Simulation summary

| Formula | Case | Theory | Remark | Quadrupole coupling C_Q of ¹⁷O [MHz] |
|---|---|---|---|---|
| amorphous InGaZnO4 of low density (5.24 g/cm³) | O atom (bonded to 1 In and 2 Ga; 3.23 Å from the defect) at interstitial H (charge -1; as H on metal; nearest metals In at 1.9 Å, In at 2.1 Å, Ga at 3.1 Å, Zn at 3.3 Å and Zn at 3.5 Å) | HSE06 on r²SCAN geometries | such values missed their lab check; a learned potential made the glass; usually not the lowest form at this charge | 5.55 |